amorphous In-Ga oxide (In:Ga = 1:5), Ga atom (bonded to 4 O; 3.39 Å from the defect) at interstitial H (charge -1; as H on metal; nearest metals Ga at 1.5 Å, Ga at 2.8 Å, Ga at 3.1 Å, Ga at 3.3 Å and In at 3.4 Å) / LAK on r2SCAN geometries (remark: such values missed their lab check; a learned potential made the glass; usually not the lowest form at this charge) / quadrupole interaction constant C_Q of the ⁷¹Ga nucleus: 4.6 MHz
the reaction Al(CH3CH(CH2)CH3)3* → Al(CH3CH(CH2)CH3)2* + CH3CH(CH2)CH3* on Al-terminated θ-CuAl2(001) precovered with 15.9 Al per nm², 1.83 nm² cell / harmonic transition-state theory on rev-vdW-DF2 (remark: this method missed its lab check on clean surfaces' barriers; the surface itself rearranges; a bond is so stretched that an adsorbate may be little more than its pieces; an adsorbed state may be short-lived; no saddle was found on the path; may be too fast, as any rise to the separated fragments isn't counted) / log10 of the forward rate constant in s⁻¹ at 200 °C: 13.0 / log10 of the forward rate constant in s⁻¹ at 300 °C: 13.1 / log10 of the forward rate constant in s⁻¹ at 400 °C: 13.1
am-Al2O3 with a surface OH concentration of 7.2 per nm², Cl atom (bonded to Sn; Cl-Sn 2.39 Å; one of 2 alike) of intact adsorbed SnCl4, adsorption density 0.90 nm⁻² / HSE06 ΔSCF on r2SCAN+rVV10 geometries (remark: not checked against measurements; one small patch, and a learned potential made the glass; the surface is metastable, as it has a lower form) / Cl 2p3/2 core-level shift with respect to Sn-bound Cl in gaseous SnCl4: -2.41 eV
the first transition state in the aqueous cleavage of the Si-Si bond of Si(AsH2)(SiH3)(OH)-SiH3 (a cluster model of silicon with arsenic) by water, 3 further explicit waters, in pure water, direct path with no adduct; at this point: Si-O forms, Si-Si breaks and H transfer / ωB97M-V/SMD//B3LYP-D4 / WBI(Si–Si_leaving): 0.18 / IAO charge on the central Si atom: 1.10 e / IAO-derived partial atomic charge on the Si being displaced: -0.26 e / Si-O Wiberg bond order (forming bond): 0.65
Mo–Ba pair (neutral atoms, isolated), lowest-energy state found, with respect to the isolated atoms / scalar-relativistic r2SCAN (remark: not checked against measurements) / interaction energy ΔE_int at 2.4 Å: -0.170 eV / interaction energy ΔE_int at 2.6 Å: -0.482 eV
β-Si3N4 (P63/m), Mg on Si's site, net spin 2 μB at charge 0 and 1 μB at charge -1 / HISS + one-dimensional multiphonon theory with HSE06 coupling (remark: from an extrapolated curve; near or past the s-wave limit, so it only shows fast capture; such values missed their lab check badly, and real capture can be far faster) / direct multiphonon-emission cross section for valence-band hole capture at room temperature, q = -1: 4e-12 cm²
Mn segregant at the Σ3 (112)[1-10] STGB in bcc Mo, 1 solute atom per 0.73 nm² / RPBE (remark: the same calculation in r2SCAN missed its lab check) / min E_seg vs. substitutional solute in bulk Mo (E_seg < 0: segregation favored): -0.11 eV
ligand exchange between [B(OH)4]⁻ and C2H5NO2 yielding [B(C2H4NO2)(OH)3]⁻ and H2O in aqueous solution, ligand, in any protonation state: glycinate / r2SCAN-D4/SMD//B3LYP-D4 with 12 explicit outer waters (remark: not checked against measurements, and ωB97M-V/SMD's mean absolute error on binding constants is 1.8 log units) / decimal logarithm of the equilibrium constant K at 25 °C: -3.7
CH2NH2 on Al/Rh-terminated RhAl(110) / rev-vdW-DF2 (remark: this method missed its lab check) / ΔE_form with CH4, NH3 and H2 gases as the energy reference: 0.63 eV
Si2H6 on a Si(100)-(2×1) slab whose dimers each hold one OH and one H, with all OH on the same side of the row, molecular adsorbate, areal density 0.85 nm⁻² / r2SCAN+rVV10 (remark: at best metastable, as a reacted form is lower in r2SCAN+rVV10) / E_def(surface): 0.07 eV / energy cost of distorting the adsorbate from its free geometry to its adsorbed geometry: 0.05 eV / interaction energy of the deformed adsorbate and surface: -0.50 eV / nonlocal correlation contribution to the adsorption energy (dispersion): -0.28 eV
clean NiAl(110) slab, C atom (bonded to O and W, and to Ni of the surface; one of 2 alike) of intact adsorbed W(CO)6, adsorption density 1.08 nm⁻² / r2SCAN ΔSCF on r2SCAN+rVV10 geometries (remark: its lab check passed, but had no case like this; at best metastable, as a reacted form is lower) / EB(C 1s) (EF = 0, calibrated to one experimental line): 285.41 eV
Ti (P63/mmc), randomly placed interstitial C atoms, 12.0 per 100 lattice sites, atoms at rest, averaged over directions / LDA + Kubo-Greenwood on PBEsol geometries (remark: not checked against measurements) / ρ_res: 131 μΩ·cm / concentration-normalised residual resistivity of the defects: 11 μΩ cm per % of sites
dissociation of InCl3(NH3) into InCl2(NH3) and Cl in the gas phase / B2GP-PLYP-D3(BJ)//ωB97X-D3(BJ) (remark: not checked against measurements) / bond dissociation energy at 0 K: 3.97 eV
zinc blende AlN with Be on 4.17% of the cation sites and O on 4.17% of the anion sites, stress-free, one quasi-random Al46Be2N46O2 cell / LDA (remark: not checked against measurements) / a: 4.328 Å
Ge–Ba pair (neutral atoms, isolated), collision: head-on, energy: CM frame, electronic state: lowest found / scalar-relativistic LDA (remark: not checked against measurements) / minimum approach distance at an energy of 1000 eV: 0.666 Å / minimum approach distance at an energy of 3000 eV: 0.4707 Å
reaction RuCp2* → Ru(cyclo[CCHCHCHCH])(Cp)* + H* on Ru(10-11) / harmonic transition-state theory on RPBE//rev-vdW-DF2 (remark: the reactant is unbound in this method, so this means little) / log10 of the forward rate constant in s⁻¹ at 200 °C: 8.9 / log10 of the forward rate constant in s⁻¹ at 300 °C: 9.6 / log10 of the forward rate constant in s⁻¹ at 400 °C: 10.1
α-quartz silicon(IV) oxide (P3221, no. 154), B_{Si} defect, charge 0, spin 1/2, about C1 symmetry, nucleus: O with 1 Si at 1.66 Å, with the most spin / r2SCAN on HSE06 geometries / ¹⁷O NQCC: -15.3 MHz / spin density integrated over the atom's Voronoi cell: 0.899 electrons
a-InGaZnO (In:Ga:Zn = 1:2:1), O atom (bonded to 2 Ga and 1 Zn at 1.83 to 1.95 Å), quenched sample no. 2, free of defects / r2SCAN with semicore states (remark: such values missed their lab check; a learned potential made the glass) / ¹⁷O quadrupole coupling C_Q (eQV_zz/h): 3.90 MHz
diffusion of the Ni self-interstitial along the coincidence interface of NiAl(110) with Ru(0001), 8:15 coincidence cell, rotation angle 30°, Ru strained by -0.2% and -2.2% / RPBE (remark: the same calculation in r2SCAN missed its lab check; an idealized interface; a path might leave an antisite behind) / migration barrier Em, [001] direction: 1.00 eV
NbAu2 (P6/mmm), averaged over orientations, single crystal with fully diffuse surfaces / r2SCAN+SOC + a Boltzmann size-effect model (remark: not checked against measurements; its bulk resistivity comes from a calculation that missed its lab check; the phonons aren't converged; the lattice has imaginary phonons at 295 K in one or more functionals) / resistivity of a 5 nm wide square wire at 295 K: 76.9 μΩ·cm / resistivity of a 10 nm wide square wire at 295 K: 51.0 μΩ·cm / resistivity of a 20 nm wide square wire at 295 K: 37.8 μΩ·cm / resistivity of a 50 nm wide square wire at 295 K: 30.1 μΩ·cm
titanium monosilicide (TiSi) (Pnma, no. 62), substitutional H (H_Si) in the off-centre configuration / r2SCAN + defect scattering theory (remark: not checked against measurements; only the initial slope, as a whole at.% may add far less; may not be converged with the cell's size) / orientationally averaged specific residual resistivity (dilute limit): 74.3 μΩ cm per at.% / a-axis residual resistivity per atomic percent in the dilute limit: 77.9 μΩ cm per at.% / dρ_0,b/dc (c → 0): 80.0 μΩ cm per at.% / specific residual resistivity along the c axis (dilute limit): 64.9 μΩ cm per at.%
fluorine-on-oxygen substitutional defect in InGaZnO4 (amorphous, low density, 5.53 g/cm³), averaged over sites, EF = CBM, ½F2 and ½O2 references / HISS (remark: a learned potential made the glass; not checked against measurements) / energy required to form the defect in charge state +1: -0.56 eV
(110) MgF2 surface, reaction Mg(NH3)* + 2 F* → Mg vacancy + MgF2(NH3)(g) at a top Mg atom (originally bonded to 5 F), simulation cell with a 1.58 nm² cross-section parallel to the surface / r2SCAN+rVV10 (remark: not checked against measurements) / etch product desorption energy: 6.34 eV
Ir(111), with a quarter layer of O in fcc hollows (2×2), Si atom (bonded to 3 C and Cl) of intact adsorbed SiMe3Cl, coverage 0.98 per nm² / RPBE ΔSCF on r2SCAN+rVV10 geometries (remark: its lab check passed, but had no case like this; at best metastable, as a reacted form is lower) / EB(Si 2p3/2) (EF = 0, calibrated to one experimental line): 100.90 eV